formula	symmetry	system	expt.	method	result
Ti₃TaCo₈	R3m	-	-	PET-OMat-S (machine-learned potential)	bulk modulus 186 GPa
L12 ScAl3	Pm-3m	+1.5% biaxial strain in the (001) plane	unstrained ScAl3 (Pm-3m): density 3.032 g/cm³ (X-ray density)	DFT-PBE	density 2.954 g/cm^3; avg. NN distance r_NN 2.914 Å; smallest first-neighbour distance of scandium 2.914 Å; maximum distance from Sc to its first-shell neighbors 2.947 Å; perpendicular strain ε_⊥ along the (001) normal -0.745 %
ScGe₂SbTe₅	P3m1	-	-	GLLB-SC	electron band mass 0.58 m_e
GeBi₂Te₄	-	isolated sheet, uniaxially strained by +2% along a shortest lattice vector, transverse dimensions unchanged	-	SCAN	electron band mass 0.09 m_e
AgCu₅Sn₂	Pm	-	-	DFT-PBEsol	E_form 0.00 eV/atom
MgCd₂ZnS₄	I-4	-	-	GLLB-SC	electron band mass 0.23 m_e
B2 NiTi	Pm-3m	-	formation enthalpy -15.9 kcal/mol (CsCl type, 298 K)	PET-OMat-S (machine-learned potential)	E_form -0.36 eV/atom
SrSc₂NbO₆	R32	-	-	DFT (r2SCAN)	density of electronic states g(E) within roughly 0.2 eV on either side of the Fermi level 0.419 states/eV per atom